{"compound": "TiV4Pt5", "space_group": "P4/mmm", "method": "HSE06", "computed band gap [eV]": 0.00}